- ruthenium dinitride (RuN2) in Pnnm, orthorhombic: r2SCAN meta-GGA (remark: doubtful) ΔHf 0.3 eV atom⁻¹
- VFe2Pb3 in Cmmm: PET-OMat-S (machine-learned potential) ΔHf 0.4 eV atom⁻¹